1. 4H-SiC (No. 186), (Ti_Si–V_C) defect complex, 4H polytype, charge +1, spin 1/2, on the hexagonal site of C and the quasi-cubic site of Si, about Cs symmetry, nucleus: Si with 3 C at 1.85 to 1.88 Å, 3.0 Å from the atom with the most spin, mean of 2 alike: DD-PBE0 on HSE06 geometries Voronoi atomic spin population ρ 0.062 electrons
2. monoclinic HfO2 (No. 14), (Y_Hf–V_O) defect complex, charge 0, spin 1/2, on the O site with 3 Hf at a mean 2.08 Å, about C1 symmetry, nucleus: Hf with 7 O at 2.04 to 2.25 Å, 3.38 Å from the atom with the most spin: PBEsol on HSE06 geometries Voronoi atomic spin population ρ 0.006 electrons
3. α-quartz SiO2 (P3221), F on O's site next to interstitial H, charge -1, spin 1/2, about C1 symmetry, nucleus: Si with 3 O at 1.64 to 1.66 Å, 1 H at 1.82 Å and 1 Si at 2.58 Å, with the most spin: r2SCAN on HSE06 geometries (remark: this charge is never the stable one) Voronoi atomic spin population ρ 0.399 electrons
4. Si-I, (V_Si–O_i) defect complex, charge +1, spin 1/2, about C2v symmetry, nucleus: Si with 4 Si at 2.33 to 2.38 Å, 2.33 Å from the atom with the most spin, mean of 2 alike: hybrid DFT (HSE06) Voronoi atomic spin population ρ 0.002 electrons, net s-electron spin within the atom's projector augmented-wave sphere -0.001 electrons, net p-electron spin within the atom's projector augmented-wave sphere -0.006 electrons, d-orbital spin population in the atom's PAW sphere 0.003 electrons